formula, space group, case, method, remark, result
MgPtGa3, I4mm, "(100) surface, 3.8 Å film", PBEsol, -, density of states within about 0.2 eV of the Fermi energy 0.478 states/eV per atom
tetragonal CaMg₂Au₂, "P4/mmm, tetragonal", "neutral calcium-on-gold antisite defect (Ca(Au)), 30-atom supercell", r²SCAN, -, average displacement of first-nearest-neighbor atoms away from the defect site 0.226 angstrom; largest displacement of a host atom 0.290 angstrom
hexagonal Y₃InO, "P6₃/mmc, hexagonal", -, HSE06, -, K0 73 GPa
tetragonal AuInSn, "P4₂/mmc, tetragonal", "aluminum substituting for tin (Al(Sn)), 1/8 substitution", HSE06, -, density of states within about 0.4 eV of the Fermi energy 0.316 states/eV per atom
TiFe2Al, Fm-3m, -, PBEsol, -, density of states within about 0.4 eV of the Fermi energy 0.942 states/eV per atom; spin polarization ratio near the Fermi energy -49.84 %; maximum spin magnetic moment on a single atom 0.577 Bohr magnetons
monoclinic Nb₂WMo₆, "C2/m, monoclinic", -, r²SCAN, -, volume 16.1 Å³ per atom
monoclinic TiAl₅, "C2/m, monoclinic", "(100) surface plane, thickness t = 11.7 Å", PBEsol, -, surface energy per unit area 1.15 J/m^2
tetragonal Ba₄As, "I4/m, tetragonal", "neutral arsenic vacancy (V(As)), 25-atom supercell", HSE06, -, density of states within about 0.4 eV of the Fermi energy 0.900 states/eV per atom
tetragonal TiTa₂Nb₅, "I4/mmm, tetragonal", "neutral titanium-on-niobium antisite defect (Ti(Nb)) (next to 8 Nb), 32-site supercell, all Δμ = 0 relative to the elemental phases", r²SCAN, -, defect formation energy 0.23 eV
rhombohedral CaCdC₂O₆, "R-3, rhombohedral", "silver substituting for calcium (Ag(Ca)), 1/4 substitution", r²SCAN, -, substitution energy E_sub 7.94 eV
Ta7Mo, R-3m, -, HSE06, -, density of states within about 0.2 eV of the Fermi energy 0.912 states/eV per atom
monoclinic Mg₃Pt₇, "C2/m, monoclinic", "(100) surface plane, thickness t = 20.8 Å", r²SCAN+D3(BJ), -, electron work function 4.12 eV
SrCu₂As₂, -, "(100)-oriented film, with a thickness of about 11 Å, orientation given in the ordered crystal's own axes", TASK, -, electron work function 3.53 eV
cubic V₆PtGa, "Pm-3, cubic", "neutral vanadium vacancy (Vac(V)), 32-site supercell, all Δμ = 0 relative to the elemental phases", HSE06, doubtful: it includes the strain energy of another functional's geometry, defect formation energy 2.89 eV
tetragonal YB₄, "P4/mbm, tetragonal", "nitrogen substituting for boron (N(B)) (site 1 of 3), 1/32 substitution", r²SCAN, -, substitution energy E_sub 2.70 eV
monoclinic Ti₆Ni₂N, "C2/m, monoclinic", "(100) surface plane, thickness t = 15.1 Å", PBEsol, -, density of states within about 0.2 eV of the Fermi energy 1.121 states/eV per atom